Q: What does r²SCAN give for a neutral Al-on-Zr antisite in Sc2ZrAl6 (space group P6/mmm) (54-atom cell)?
A: The D(E) averaged from about 0.4 eV below to about 0.4 eV above EF is 0.335 states/eV per atom.

Q: What does OFR2 give for a neutral Fe vacancy in CrFeCo2 (space group P4/mmm) (32-atom cell) (remark: doubtful)?
A: The D(E) averaged from about 0.4 eV below to about 0.4 eV above EF is 0.915 states/eV per atom, the spin polarization ratio near the Fermi energy is -70.36 %, the total magnetic moment per cell is 12.17 μ_B and the largest single-site spin moment (m_max) is 2.851 μ_B.

Q: What does r²SCAN give for orthorhombic MoPt2Si3 (space group Pmc21)?
A: The D(E) averaged from about 0.4 eV below to about 0.4 eV above EF is 0.207 states/eV per atom.

Q: What does AM05 give for tetragonal Cr2InSe4 (space group I41/amd)?
A: The D(E) averaged from about 0.4 eV below to about 0.4 eV above EF is 0.375 states/eV per atom, the spin polarization ratio near the Fermi energy is 25.91 % and the largest single-site spin moment (m_max) is 3.164 μ_B.

Q: What does LDA give for Ti4ZnInN2 (space group P-6m2)?
A: The D(E) averaged from about 0.4 eV below to about 0.4 eV above EF is 0.489 states/eV per atom.

Q: What does GGA-PBEsol give for tetragonal Fe7Co5Pd2 (space group P4/mmm)?
A: The D(E) averaged from about 0.4 eV below to about 0.4 eV above EF is 0.833 states/eV per atom, the spin polarization ratio near the Fermi energy is -60.59 %, the Hill-averaged shear modulus GH is 89.07 GPa, the E_Hill is 233.8 GPa, the single-crystal elastic constant C11 is 299.1 GPa and the single-crystal elastic constant C12 is 133.4 GPa.

Task: estimate the LDA result for monoclinic SnGe6Si (space group Cm).
Answer: D(E) averaged from about 0.4 eV below to about 0.4 eV above EF 0.067 states/eV per atom

Q: What does rVV10 give for tetragonal TaNb2Ge2 (space group P4/mbm)?
A: The D(E) averaged from about 0.4 eV below to about 0.4 eV above EF is 0.554 states/eV per atom.

Task: estimate the GGA-PBEsol result for orthorhombic Fe12Ga3Ge (space group Imm2).
Answer: D(E) averaged from about 0.4 eV below to about 0.4 eV above EF 0.784 states/eV per atom, spin polarization ratio near the Fermi energy -8.72 %, largest single-site spin moment (m_max) 2.164 μ_B and ΔH_mix relative to Fe3Ge (P63/mmc) and Fe3Ga (P63/mmc) -4.948 meV per atom

Task: estimate the optB86b-vdW result for hexagonal Mn2Ge (space group P63/mmc).
Answer: D(E) averaged from about 0.4 eV below to about 0.4 eV above EF 0.988 states/eV per atom, spin polarization ratio near the Fermi energy -10.63 % and largest single-site spin moment (m_max) 2.119 μ_B

Q: What does HISS give for As on the Mn site in AlB2-type manganese diboride (substitution level 1/8) (remark: not the ground state)?
A: The D(E) averaged from about 0.4 eV below to about 0.4 eV above EF is 0.165 states/eV per atom, the spin polarization ratio near the Fermi energy is -17.39 %, the total magnetic moment per cell is 27.97 μ_B and the largest single-site spin moment (m_max) is 4.128 μ_B.

Q: What does GGA-PBEsol give for Ni3Fe2Pt (space group P1)?
A: The D(E) averaged from about 0.4 eV below to about 0.4 eV above EF is 1.017 states/eV per atom, the spin polarization ratio near the Fermi energy is -47.68 % and the largest single-site spin moment (m_max) is 2.703 μ_B.